amorphous InGaZnO4 with 6.9 OH per nm², band of the symmetric Al-C stretch of CH3 bonded to Al (mixed with the rock of CH3 bonded to Al; one mode per cell) at the reacting site before the step O-H* + O-AlMe2* → (O)2AlMe* + CH4 (earlier: AlMe3 monomer binds at O-H and loses Me as CH4), 1.2 nm² cell; r2SCAN+rVV10 (remark: one small patch, and a learned potential made the glass; noisy force constants); Cartesian force constant between the bond's two atoms (along the bond) 11.7 eV/Å²; share of the named motion in the band 36 %